DFT results

According to r2SCAN, F on O's site next to Ge on Si's site in α-quartz SiO2 in P3221 (charge -1, atom: F with 1 Si at 1.69 Å, part of the defect) has a ground-state partial charge on fluorine from Bader analysis of -0.89 e.

At the optB88-vdW//rev-vdW-DF2 level, SiH3OH adsorbed on Mo(110) (remark: the same calculation in rev-vdW-DF2 missed its lab check on binding energies; some starts fell apart, so it may be short-lived) shows a ΔG_ads (harmonic approximation, 200 °C, 10 Pa) of -1.17 eV, a ΔG_ads (harmonic approximation, 300 °C, 10 Pa) of -0.91 eV and a ΔG_ads (harmonic approximation, 400 °C, 10 Pa) of -0.65 eV.

At the rev-vdW-DF2 level, solid Al(iPr-amd)3 (molecular crystal, space group R3, 1 formula unit per primitive cell, hypothetical packing copied from the In analogue, an ordered model of a disordered crystal) (remark: this method missed its lab check on differences between like compounds) shows a ΔZPE of sublimation of -3.4 kJ mol⁻¹.

At the HSE06 level, interstitial H next to interstitial N in monoclinic HfO2 in P21/c (charge -1, spin 1/2, about C1 symmetry, nucleus: Hf with 7 O at 2.05 to 2.33 Å and 1 N at 2.28 Å, 2.28 Å from the atom with the most spin) (remark: this charge is never the stable one) shows a Voronoi spin population of the atom of 0.005 electrons, a local s-channel spin population (PAW-sphere projection) of -0.001 electrons, an integrated p spin density inside the atomic PAW sphere of 0.001 electrons and an atomic d spin population ρd (PAW sphere) of 0.005 electrons.

According to ωB97M-V//ωB97X-D3(BJ), gaseous CH3OCHC(CH3)2OH (remark: not checked against measurements) has an adiabatic electron affinity Eea of 0.38 eV.

At the HSE06 on r²SCAN+rVV10 geometries level, Pca2_1 HfO2:(Al,Ce) with 6.25% Al and 3.12% Ce on the cation sublattice and 1.56% charge-compensating V_O on the O sublattice (zero stress, single Hf29Al2CeO63 SQS, homogeneous polarization switching via Pbcm, O ions crossing the cation planes) (remark: includes an atom's hop to another site) shows a theoretical bandgap (at the transition state) of 3.57 eV.

According to harmonic transition-state theory on r²SCAN+rVV10//rev-vdW-DF2, the reaction HCl* → Cl* + H* on Si-terminated tetragonal MoSi2(112) precovered with 4.8 Si per nm² (1.24 nm² surface supercell) (remark: the same calculation in rev-vdW-DF2 missed its lab check on clean surfaces' barriers; an adsorbed state may be short-lived) has a 300 °C reverse rate constant per site at unit coverages, log10(k/s⁻¹) of -3.8.

According to r2SCAN, the (Cl(C) + Vac(C)) complex in 4H-SiC in P63mc, #186 (h-site C next to h-site C, N↑ − N↓ equivalent to 1 μB with defect charge 0 and 0 μB with defect charge -1) has a mass-weighted displacement ΔQ between charge states 0 and -1 of 1.01 amu^½ Å and a maximum displacement of any atom between the q = 0 and q = -1 geometries of 0.14 Å.

According to transition-state theory on r²SCAN+rVV10, MoOCl4 adsorbed on a full inhibitor layer of aniline (bound by aniline → C6H6N* + ½ H2; 2.0 per nm²), less one molecule per cell, on clean W(110) surface (1.48 nm² surface unit cell) (remark: not checked against measurements; with estimated vibrations) has an activation energy for molecular desorption from the Arrhenius equation at 400 °C of 6.79 eV, a log10(ν_des / s⁻¹) for desorption of the intact molecule at 400 °C of 18.0, a log10 k_des (k_des in s⁻¹) for desorption of the intact molecule at 250 °C of -47.5, a log10 k_des (k_des in s⁻¹) for desorption of the intact molecule at 400 °C of -32.9 and a log10 k_des (k_des in s⁻¹) for desorption of the intact molecule at 550 °C of -23.7.

According to PBEsol, atomic oxygen adsorbed on the (111) surface of cubic Rh in Fm-3m, #225 (O at the A-type step, bound to 2 step-edge Rh, unreconstructed vicinal (557) surface, terrace width 13.1 Å, one O per 8.0 Å of step length) has a z − z(unrelaxed step edge) of 1.07 Å, a signed horizontal distance from the ideal, unrelaxed step edge (downhill positive) of 0.58 Å and a shortest O-Rh interatomic distance of 1.86 Å.

At the transition-state theory on r²SCAN+rVV10 level, the reaction O-H* + MoF6 → O-MoF5* + HF on amorphous Ta2O5 with 4.7 OH per nm² (1.27 nm² cell, gas at 10 Pa) (remark: this method missed its lab check on sticking probabilities; a lower path may exist; a proton moves first, over the path's highest saddle; includes a surface proton's move; one patch of a glass that a learned potential made; other bonds change too; the slab has a lower form) shows a log₁₀ of the net reaction rate per surface site (s⁻¹) at 150 °C, side reactions ignored of 4.2, a log₁₀ of the net reaction rate per surface site (s⁻¹) at 250 °C, side reactions ignored of 4.2, a log₁₀ of the net reaction rate per surface site (s⁻¹) at 350 °C, side reactions ignored of 4.2 and a log₁₀ of the net reaction rate per surface site (s⁻¹) at 450 °C, side reactions ignored of 4.1.

According to r²SCAN + harmonic transition-state theory, a near-interface C dangling bond backed by three Si, SiO2 on 4H-SiC(11-20) (0.8 Å into the 4H-SiC from interface 2, total charge 0, reaction: C• + H2 → C-H + H) (remark: one path at one site in one model; only H's modes are counted; no tunnelling; the same calculation in HSE06 missed its lab check) has a deuterium kinetic isotope effect (kH/kD) on the forward rate constant at 125 °C of 3.6, a deuterium kinetic isotope effect (kH/kD) on the forward rate constant at 400 °C of 2.6, a deuterium kinetic isotope effect (kH/kD) for the backward reaction at 125 °C of 2.5 and a deuterium kinetic isotope effect (kH/kD) for the backward reaction at 400 °C of 2.0.

At the rev-vdW-DF2 level, OCHC(O)O/Cu(111) (remark: this method missed its lab check) shows a formation energy referenced to gas-phase H2O, CH4 and H2 of 3.94 eV.

At the HSE06 level, interstitial H atom in the vicinity of the a-Al2O3/a-In3GaZn2O8 interface (within amorphous In3GaZn2O8, 2.8 Å off interface 1, attached to 1 O in charge state q = +1, to 1 In and 1 Zn in charge state q = -1, electron chemical potential at the VBM of a-In3GaZn2O8, H2 molecules as reference) (remark: one site in one model; not checked against measurements) shows a defect formation energy in charge state 0 of 2.28 eV and a defect formation energy in charge state -1 of 3.55 eV.

According to LAK + Boltzmann transport with a constant relaxation time, cubic LiRhAl2 in Fm-3m, #225 (geometry optimized at the r²SCAN level) (remark: the same calculation in r2SCAN missed its lab check on Hall coefficients for a constant mean free path) has a 295 K ordinary Hall coeff. (low field, − for electrons, + for holes) of 0.714 ×10⁻¹⁰ m³/C.

At the r2SCAN level, an In atom (bonded to 5 O at 2.02 to 2.27 Å) (the higher in coupling of 2 such) in In-Ga-Zn oxide (amorphous, 2:2:1 metal atomic ratio) (defect-free quenched configuration #4) (remark: such values missed their lab check, which had only other elements; a learned potential made the glass) shows a ¹¹⁵In quadrupolar coupling constant C_Q of 286 MHz and an electric-field-gradient (EFG) asymmetry η of 0.53.

At the LDA on r²SCAN+rVV10 geometries level, a shorted capacitor of polar (Pca21) Hf0.5Zr0.5O2 (001) between Ti-ended TiN(111) electrodes (8 cation planes thick, ordered alloy, rock-salt TiN strained to fit the film, abrupt single-domain model, polarization counted from cubic fluorite, with 1/2 O removed for each outermost cation at its top interface, at the bottom electrode) (remark: the same calculation in r2SCAN+rVV10 missed its lab check; includes any change in the interface's bonding) shows a change in electron Schottky barrier height on polarization reversal (P away from minus toward the electrode) of 0.26 eV.

According to transition-state theory on r²SCAN+rVV10, the reaction [CH3S]* + Mo(CO)6 → [CH3S]Mo(CO)5* + CO at a full inhibitor layer of methanethiol (bound by MeSH + OH* → CH3S* + H2O; 4.5 per nm²) on a-Al2O3 (7.2 OH/nm²) (1.11 nm² surface unit cell, gas-phase pressure of 10 Pa) (remark: not checked against measurements; one patch of a glass that a learned potential made; the slab has a lower form; with estimated vibrations) has a log₁₀ of the net reaction rate per surface site (s⁻¹) at 150 °C, side reactions ignored of -7.7, a log₁₀ of the net reaction rate per surface site (s⁻¹) at 250 °C, side reactions ignored of -6.1 and a log₁₀ of the net reaction rate per surface site (s⁻¹) at 350 °C, side reactions ignored of -5.1.

At the HSE06 (relaxed in HSE06) level, one added water molecule (whole or as two hydroxyls) in amorphous Ga-Zn oxide (Ga:Zn = 1:1) (at a site beside a void where it rests at charge 0 as two hydroxyls, with O bonded to Zn at 2.10 Å, Zn at 2.16 Å, Ga at 2.16 Å, and O bonded to Ga at 1.88 Å, Zn at 2.17 Å, Zn at 2.44 Å) (remark: a learned potential made the glass; not checked against measurements, and a related check on crystals missed; one site in one model) shows a ΔE(molecule → 2 OH) of -0.38 eV.

According to RPBE ΔSCF on r²SCAN+rVV10 geometries, a surface Ru atom (bonded to 9 Ru, and to Ti of the adsorbate; level with the adsorbate-free surface's top heavy atom; one of 2 alike) beside the adsorbed product of the step TiCl2* → TiCl* + Cl* (earlier: TiCl4 dissociates at its bond to Cl, then the fragment gives Cl to the face) on bare Ru(0001) (coverage 0.99 per nm²) (remark: its lab check passed, but had no case like this; the product may have lower forms) has a Ru 3d5/2 core-level binding energy relative to EF (calibrated against one experimental peak) of 279.55 eV and a binding energy offset of the ruthenium 3d5/2 photoemission peak from the substrate's own peak of -0.44 eV.

According to HSE06-D3(BJ)//r²SCAN+rVV10, the reaction H* + H* → H2(g) (recombinative desorption) at two neighbouring rebonded atoms at a step's foot (Si-H and Si-H) on otherwise clean, 2×1-reconstructed (001) face of silicon with rebonded steps of type SB (surface cell area 4.73 nm²) (remark: r2SCAN+rVV10 missed its lab check on barriers; a structure isn't fully relaxed; its electronic state is in doubt; no saddle was found; other bonds change too; the steps were kept buckled, though a level form with spins is lower in some methods) has a reaction barrier of 2.28 eV.

At the r²SCAN+rVV10 level, P21/c monoclinic ZrO2 with 12.5% Y and 6.25% Ce cation-site substitution and 3.12% compensating O-site vacancies (0 GPa, Zr26Y4Ce2O62 quasirandom supercell, single configuration) shows a β of 98.6 ° and a cell volume normalized per cation site of 36.28 Å³.

At the LAK on r²SCAN geometries level, a Zn atom (bonded to 4 O; 3.33 Å from the defect) at an O vacancy (charge 0; the missing O was bonded to 1 In, 1 Ga and 1 Zn; nearest metals Zn at 2.2 Å, In at 2.2 Å, Ga at 2.6 Å, Zn at 3.2 Å and Zn at 3.3 Å) in amorphous InGaZnO4 of low density (5.53 g/cm³) (remark: such values missed their lab check; a learned potential made the glass; it may ionize in a larger cell) shows a ⁶⁷Zn quadrupolar coupling constant C_Q of 8.2 MHz.

At the r²SCAN+rVV10 level, the reaction HfCl4 → HfCl3* + Cl* (dissociative adsorption) on bare InAs(110) (1.57 nm² cell) shows a new Hf-As bond length in the product of 2.57 Å and a new Cl-In bond length in the product of 2.39 Å.

According to r²SCAN-D4//ωB97X-D3(BJ), the gas-phase ion-pair formation e⁻ + Fe(CO)3 → Fe(CO)2⁻ + CO⁺ + e⁻ (remark: not checked against measurements; a ground state's spin is unsure) has a thermochemical threshold Eth(0 K) of 14.79 eV.

According to HSE06 ΔSCF on r²SCAN geometries, As on Ga's site in beta-Ga2O3 in C2/m (charge +2, on the Ga site with 4 O at 1.84 to 1.87 Å, atom: O with 1 As at 1.71 Å and 2 Ga at 1.93 to 2.13 Å, 1.7 Å from the defect) (remark: such values missed their lab check) has an O 1s binding energy shift with respect to the corresponding site in the pristine bulk of 2.22 eV and a ΔEB(O 1s) relative to the perfect-crystal O site average of 2.35 eV.

At the ωB97M-V/SMD//B3LYP-D4 level, the aqueous cleavage of the Si-N bond of Si(NH2)(OH)2-N(SiH3)2 (a cluster model of silicon nitride) by HF2⁻ (3 further explicit waters, etchant at 1 mol/L, associative path) (remark: this method missed its lab check) shows an electronic energy of the third intermediate (an adduct) with respect to the isolated reactants of -53.1 kJ mol⁻¹, a ΔEel(separated reactants → TS4, Si–N scission) of -46.3 kJ mol⁻¹ and an electronic energy of the post-reaction complex with respect to the separated reactants of -130.9 kJ mol⁻¹.

According to r2SCAN, a Zn atom (bonded to 4 O; 3.81 Å from the defect) at an O vacancy holding one H (charge -1; as H on metal; the missing O was bonded to 1 In, 1 Ga and 1 Zn; nearest metals Ga at 1.7 Å, In at 2.1 Å, Zn at 2.5 Å, Ga at 2.9 Å and Ga at 3.1 Å) in In-Ga-Zn oxide (amorphous, 1:2:1 metal atomic ratio) (remark: not checked against measurements; a learned potential made the glass; it may ionize in a larger cell; metals trap two of the electrons, and in HSE06 such forms are almost never as stable as charge +1; without the cell's charged background, about 0.2 eV higher per unit of positive charge; with the core hole its sign may differ) has an initial-state ΔBE(Zn 1s) vs. the Zn mean in the defect-free film of -0.02 eV and a ΔEB(Zn 1s, initial state) with respect to the same site in the defect-free cell of 0.27 eV.

At the r²SCAN-D4/SMD//B3LYP-D4 level, the Si–O bond-breaking reaction of the H2F3⁻ anion with the silylated oxide or low-κ film model cluster Si(CH3)3-OSi(OH)3 in water (explicit solvation by 3 extra waters, 1 molar etchant, direct channel, not via an adduct) (remark: this method missed its lab check; the change with temperature is unreliable) shows a log10(k_Eyring/s⁻¹) per bond at 80 °C with 1 mol/L etchant of 0.3.

At the r²SCAN+rVV10 level, the 180° DW on (11-20) in wurtzite-type AlN (armchair 180° wall, a-lattice strained biaxially by +4%, ⊥ Ps) (remark: this method missed its lab check) shows a normal expansion at the domain wall, δ⊥ of 4 pm.

According to r²SCAN ΔSCF on r²SCAN+rVV10 geometries, a C atom (bonded to 2 H and 2 C; 2.5 Å above the adsorbate-free surface's top heavy atom) of intact adsorbed Ru(EtCp)2 on p(2×2)-O/Ir(111) (0.25 ML, fcc hollow) (surface coverage 0.98 nm⁻²) (remark: not checked against measurements; partly dissociated, with a bond stretched by over 18%) has an initial-state part of the C 1s shift (relative to C bonded to 2 H and 2 C in gaseous Ru(EtCp)2, after adding the adsorbate-free surface's work function) of 1.48 eV.

According to scalar-relativistic r²SCAN, the Zn–Ru pair (neutral atoms, isolated) (lowest state found, head-on (180° c.m. scattering), c.m. energies) (remark: not checked against measurements) has a distance of closest approach at 1000 eV of 0.611 Å and a distance of closest approach at 3000 eV of 0.4385 Å.